Simulation summary

When 19.6 O atoms nm⁻² on initially bare Si0.5Ge0.5(100) with p(2×2) buckled dimers (in-plane supercell area: 1.23 nm2) is calculated with r²SCAN+rVV10 (remark: a rebuilt layer, which a real surface needn't reach; from a provisional projection; one random arrangement of the alloy), the mean ICOHP of the intact back bonds to Ge before the modification (surface Ge bonded to 1 O of the added atoms) is -4.64 eV and the mean ICOHP of the intact back bonds to Ge after the modification (surface Ge bonded to 1 O of the added atoms) is -5.07 eV.